First-principles data

According to DFT-PBEsol, Ca(Mg) in cubic Ba2MgMoO6 (Fm-3m, #225) (1 in 4) has a substitution energy E_sub of 0.04 eV.
At the DFT (LDA) level, Ga(Mg) in magnesia (MgO) (1 in 16) shows a substitution energy E_sub of 4.85 eV.
At the DFT-r2SCAN level, Ga substituting for Al (next to 2 Ir and 6 Rh) in IrRh5Al6 (C2/m) (1 in 18) shows a substitution energy E_sub of 0.97 eV.
At the WC level, Au substituting for Ag (site 1 of 2) in Pt3Ag4 (R3) (1 in 16) (remark: doubtful: it includes the strain energy of another functional's geometry) shows a substitution energy E_sub of -0.05 eV.
At the DFT-r2SCAN level, Nb(Zr) (16-fold site) in monoclinic ZrCuAl2 (C2/m, #12) (1 in 9) shows a substitution energy E_sub of 0.52 eV.
At the DFT (LDA) level, Rh(Mo) in 3R-molybdenum disulphide (R3m, #160) (1 in 16) (remark: doubtful: it includes the strain energy of another functional's geometry) shows a substitution energy E_sub of 4.41 eV.
At the r2SCAN+SOC level, Li(Zn) in tetragonal W2Ir3Zn (P4/mmm, #123) (1 in 4) (remark: doubtful: it includes the strain energy of another functional's geometry) shows a substitution energy E_sub of 0.27 eV.
According to PET-MAD-S 1.6 (machine-learned potential), Ga substituting for Pb (site 1 of 4) in Pb7Se5Te2 (C2/m) (1 in 21) has a substitution energy E_sub of 0.77 eV.
At the PET-MAD-S 1.6 (machine-learned potential) level, N(C) (next to 6 Nb) in trigonal TiNbCAs (P-3m1, #164) (1 in 8) shows a substitution energy E_sub of -0.65 eV.
At the WC level, P(N) (site 1 of 4) in monoclinic HfTi5N4O6 (Cm, #8) (1 in 12) (remark: doubtful: it includes the strain energy of another functional's geometry) shows a substitution energy E_sub of 3.34 eV.
At the DFT (LDA) level, Ag(Ti) in 1T-titanium(IV) sulfide (P-3m1, #164) (1 in 9) (remark: doubtful: it includes the strain energy of another functional's geometry) shows a substitution energy E_sub of 5.82 eV.
According to DFT (LDA), Zn(In) in tetragonal LaScIn (P4/nmm, #129) (1 in 8) (remark: doubtful: it includes the strain energy of another functional's geometry) has a substitution energy E_sub of 0.70 eV.